Calculated properties

compound & symmetry & method & remark & ΔH_mix relative to Cd₅S₂Se₃ (Cm) and Hg₅S₂Se₃ (Cm) [meV atom⁻¹] \\
\hline
monoclinic ordered Cd₀.₂Hg₀.₈S₀.₄Se₀.₆ & #8 & HSE & doubtful: it includes the strain energy of another functional's geometry & -3.947 \\